Calculated properties

* clean low-quartz SiO<sub>2</sub>(0001) terminated by siloxane bridges, band of the umbrella of CH3 bonded to Si (3 modes per cell) at the reacting site after the step SiMe3(NMe2) → SiMe3* + NMe2*, 1.4 nm² supercell: r2SCAN+rVV10 (remark: not checked against measurements; the product may have lower forms) IR band intensity per simulation cell (electric field along the surface normal) 17 km/mol
* alpha-Al<sub>2</sub>O<sub>3</sub>, Hf<sub>Al</sub>-Mg<sub>Al</sub> pair, lowest-energy configuration for each charge state: HSEsol (remark: not checked against measurements) lowest principal value of the force dipole tensor at defect charge q = 0 (positive when it dilates the crystal) 20.2 eV, P<sub>2</sub> (q = 0), elastic dipole tensor eigenvalue with P<sub>1</sub> ≤ P<sub>2</sub> ≤ P<sub>3</sub> (positive for expansion) 23.2 eV, largest eigenvalue of the defect force-dipole tensor at charge 0 (positive when the defect expands the lattice) 25.0 eV
* a-In–Ga–Zn–O with cation ratio In:Ga:Zn = 2:1:2, O atom (bonded to 2 In and 1 Zn; 2.97 Å from the defect) at interstitial H (charge +1; as a hydroxyl; nearest metals Zn at 2.5 Å, In at 2.6 Å, In at 2.7 Å, Zn at 2.9 Å and In at 3.1 Å): LAK on r2SCAN geometries (remark: such values missed their lab check; a learned potential made the glass) NQCC C_Q for ¹⁷O -5.52 MHz
* an extra Rh atom in borophosphosilicate glass with three B and two P to 14 Si, charge 0, mean over cells: r2SCAN+rVV10 on r2SCAN geometries (remark: not checked against measurements; the glass is a bond-switching model) E<sub>m</sub> for migration 10 Å away from the lowest-energy site 1.47 eV
* protonolysis reaction Ta(CH<sub>3</sub>O)Br<sub>4</sub>(g) + CH<sub>3</sub>OH(g) → Ta(CH<sub>3</sub>O)<sub>2</sub>Br<sub>3</sub>(g) + HBr(g): CCSD(T)//ωB97X-D3(BJ) (remark: the same calculation in ωB97M-V missed its lab check on transition metals' reaction enthalpies) enthalpy change of the reaction at 298 K -34.5 kJ/mol
* single manganese adatom at the B-type step edge, with its triangular microfacet, on magnesium (0001): transition-state theory on RPBE with r2SCAN+rVV10's prefactor (remark: the same calculation in r2SCAN+rVV10 missed its lab check on barriers; the prefactor is assumed, and may be tenfold off; only a scale, as the barrier is under 3 kT) exchange rate per path for step descent at 25 °C 6e+11 s⁻¹, exchange rate per path for step descent at 100 °C 6.7e+11 s⁻¹, exchange rate per path for step descent at 250 °C 7.6e+11 s⁻¹, exchange rate per path for step descent at 400 °C 8.1e+11 s⁻¹
* pristine (0001) facet of Co, ordered monolayer of the alkyne C12H5F17 (R-C≡CH → RCC* + ½ H2, R = 1H,1H,2H,2H-perfluorodecyl), molecular coverage 2.72 nm⁻², 1 per periodic cell: BEEF-vdW on rev-vdW-DF2 geometries (remark: not checked against measurements; uncertain by about 0.2 μB) change in slab spin moment due to the molecular overlayer (ferromagnetic state) -1.2 μB per molecule
* hydroxylated (001) face of monoclinic-phase HfO<sub>2</sub> with bridge-bonded OH at an areal density of 7.6 nm⁻², band of the antisymmetric Hf-O stretch of O bonded to three Hf (mixed with the Hf-O stretch of O bonded to two Hf; the 3rd highest in wavenumber of 3 such; one mode per cell) at the reacting site after the step O-H* + (O)2HfCl2* → (O)3HfCl* + HCl (earlier: HfCl4 binds at O-H and loses Cl as HCl, then the grafted group loses Cl as HCl to another O-H; one surface proton had also moved), 1.1 nm² supercell: rev-vdW-DF2 (remark: the product may have lower forms) bond length averaged over the stretching bonds 2.070 Å